First-principles data

We ran r2SCAN+rVV10 on the reaction N(g) → N(surface) on initially unpassivated, dimerized silicon (100) in the buckled p(2×2) structure, after adsorbing 6.8 nitrogen atoms per nm² (1.18 nm² cell) (remark: this method missed its lab check on metals; a rebuilt layer, which a real surface needn't reach) and found that its mean differential reaction energy over the range from zero to this coverage is -6.20 eV.
When the reaction O(surface) + 2 HBr(g) → 2 Br(surface) + H2O(g) on restructured clean m-ZrO2(001) after substituting 2 Br for each of 5.6 O atoms per nm² (1.07 nm² cell) is calculated with HSE06//r2SCAN+rVV10 (remark: not checked against measurements; a rebuilt layer, which a real surface needn't reach), the mean differential reaction energy over the range from zero to this coverage is -0.97 eV and the mean energy of reaction for raising the coverage from 2.8 per nm² to this value is -0.39 eV.